First-principles data

With HISS, we obtain for C on Si's site next to interstitial F in 4H-SiC [P63mc] (on the hexagonal site of Si, net spin 1 μB at charge 0 and 0 μB at charge -1, in a metastable form at charge -1) (remark: one charge is never the lowest (negative U); the pair isn't bound at some charges; from an extrapolated curve; such barriers missed their lab check, and real ones can be far lower) a classical barrier to hole trapping by the defect in charge state -1, from configuration-coordinate curves of 1.09 eV.

With HISS, we obtain for In on Ga's site next to interstitial N in wurtzite GaN [P63mc] (net spin 1 μB at charge 0 and 0 μB at charge -1) (remark: the pair isn't bound at some charges; such barriers missed their lab check, and real ones can be far lower) a height of the crossing point above the initial-state minimum in the configuration coordinate diagram, electron capture at q = 0 of 0.00 eV, an activation barrier for capture of an electron at charge 0, Marcus model of 0.00 eV, a classical barrier to hole trapping by the defect in charge state -1, from configuration-coordinate curves of 1.89 eV and a ΔEb for h⁺ capture (Marcus), initial charge state -1 of 1.20 eV.

Calculations on As on O's site in α-Al2O3 [R-3c] (net spin 0 μB at charge +3 and 1 μB at charge +2, in a metastable form at charge +2) with DD-r2SCAN (remark: it has rearranged away from the named sites; one charge is never the lowest (negative U); from an extrapolated curve; such barriers missed their lab check, and real ones can be far lower) yield a height of the crossing point above the initial-state minimum in the configuration coordinate diagram, electron capture at q = +3 of 1.27 eV.

Calculations on the As_Ga defect in beta-Ga2O3 (Ga sublattice position coordinated by 6 O atoms, mean separation 2.00 Å, total spin magnetization 1 μB (charge state +1), 0 μB (charge state 0), metastable state of the +1 defect) with HSE06 hybrid DFT (remark: one charge is never the lowest (negative U); the host also self-traps holes; such barriers missed their lab check, and real ones can be far lower) yield a classical barrier to hole trapping by the defect in charge state 0, from configuration-coordinate curves of 0.49 eV and a ΔEb for h⁺ capture (Marcus), initial charge state 0 of 0.38 eV.

With r2SCAN meta-GGA, we obtain for the B_Be defect in wurtzite BeO [P63mc] (net spin moment: 0 μB for charge +1, 1 μB for charge 0) (remark: one charge is never the lowest (negative U); one vibration describes it poorly; such barriers missed their lab check, and real ones can be far lower) a classical barrier to hole trapping by the defect in charge state 0, from configuration-coordinate curves of 2.36 eV.

Calculations on Li on Zn's site next to N on O's site in InGaZnO4 [P2/m] (with its cations ordered, on the O site with 2 Ga + 2 Zn neighbours at a mean 2.03 Å, net spin 1 μB at charge -1 and 0 μB at charge -2) with r2SCAN meta-GGA (remark: the pair isn't bound at some charges; one charge would lose its carrier to a band; from an extrapolated curve; such barriers missed their lab check, and real ones can be far lower) yield a classical barrier to hole trapping by the defect in charge state -2, from configuration-coordinate curves of 0.11 eV.

Calculations on Mn on In's site in bixbyite In2O3 [Ia-3] (on the In site with 6 O neighbours at a mean 2.19 Å, net spin 3 μB at charge +1 and 4 μB at charge 0, in a metastable form at charge +1) with DD-r2SCAN (remark: from an extrapolated curve; such barriers missed their lab check, and real ones can be far lower) yield a height of the crossing point above the initial-state minimum in the configuration coordinate diagram, electron capture at q = +1 of 0.01 eV.

With HISS, we obtain for the C_O defect in ferroelectric orthorhombic HfO2 (O site with Hf coordination number 4 and average bond distance 2.18 Å, supercell moment 1 μB for charge -1, 0 μB for charge -2) (remark: from an extrapolated curve; such barriers missed their lab check, and real ones can be far lower) a classical barrier to hole trapping by the defect in charge state -2, from configuration-coordinate curves of 1.79 eV.

With HSE06 hybrid DFT, we obtain for a vacancy of Ge in rutile GeO2 [P42/mnm] (net spin 2 μB at charge 0 and 1 μB at charge -1) (remark: the same atoms are lower as another defect; such barriers missed their lab check, and real ones can be far lower) a height of the crossing point above the initial-state minimum in the configuration coordinate diagram, electron capture at q = 0 of 0.09 eV, an activation barrier for capture of an electron at charge 0, Marcus model of 0.16 eV, a classical barrier to hole trapping by the defect in charge state -1, from configuration-coordinate curves of 0.15 eV and a ΔEb for h⁺ capture (Marcus), initial charge state -1 of 0.05 eV.

With HISS, we obtain for the As_O defect in baddeleyite (ZrO2) (O sublattice position coordinated by 3 Zr atoms, mean separation 2.09 Å, total spin magnetization 0 μB (charge state +1), 1 μB (charge state 0), metastable state of the +1 defect) (remark: it has rearranged away from the named sites; a lower electronic state was found; one charge is never the lowest (negative U); the carrier changes its orbital on the way; from an extrapolated curve; such barriers missed their lab check, and real ones can be far lower) a height of the crossing point above the initial-state minimum in the configuration coordinate diagram, electron capture at q = +1 of 0.00 eV.

With DD-r2SCAN, we obtain for the Ni_Ti defect in rutile TiO2 (net spin moment: 1 μB for charge +1, 0 μB for charge 0) (remark: one charge is never the lowest (negative U); the spin is unsure; the same atoms are lower as another defect; depends on the cell's size; such barriers missed their lab check, and real ones can be far lower) a height of the crossing point above the initial-state minimum in the configuration coordinate diagram, electron capture at q = +1 of 1.61 eV.

With r2SCAN meta-GGA, we obtain for the V_Ti defect in tetragonal TiSrO3 [I4/mcm] (net spin moment: 1 μB for charge -1, 0 μB for charge -2, metastable defect configuration for charge -1) (remark: one charge is never the lowest (negative U); one charge would lose its carrier to a band; depends on the cell's size; may include a distortion of the host itself; such barriers missed their lab check, and real ones can be far lower) a height of the crossing point above the initial-state minimum in the configuration coordinate diagram, electron capture at q = -1 of 0.16 eV.

Calculations on the Rh_Ga defect in GaAs (net spin moment: 0 μB for charge +2, 1 μB for charge +1) with r2SCAN meta-GGA (remark: one charge would lose its carrier to a band; from an extrapolated curve; such barriers missed their lab check, and real ones can be far lower) yield a height of the crossing point above the initial-state minimum in the configuration coordinate diagram, electron capture at q = +2 of 1.45 eV.

Calculations on the V_Al defect in AlAs (net spin moment: 2 μB for charge +1, 3 μB for charge 0, metastable defect configuration for charge +1) with HISS (remark: the same atoms are lower as another defect; may be a broken-symmetry spin state; the spin is unsure; such barriers missed their lab check, and real ones can be far lower) yield a classical barrier to hole trapping by the defect in charge state 0, from configuration-coordinate curves of 0.00 eV and a ΔEb for h⁺ capture (Marcus), initial charge state 0 of 0.00 eV.

Calculations on the Ag_Al defect in AlN (net spin moment: 1 μB for charge -1, 0 μB for charge -2) with HISS (remark: from an extrapolated curve; such barriers missed their lab check, and real ones can be far lower) yield a classical barrier to hole trapping by the defect in charge state -2, from configuration-coordinate curves of 1.35 eV.

With HSE06 hybrid DFT, we obtain for the H_i-C_N associate in β-Si3N4 (N sublattice position coordinated by 3 Si atoms, mean separation 1.74 Å, total spin magnetization 1 μB (charge state -1), 0 μB (charge state -2), metastable state of the -2 defect) (remark: one charge is never the lowest (negative U); the pair isn't bound at some charges; from an extrapolated curve; such barriers missed their lab check, and real ones can be far lower) a classical barrier to hole trapping by the defect in charge state -2, from configuration-coordinate curves of 2.42 eV.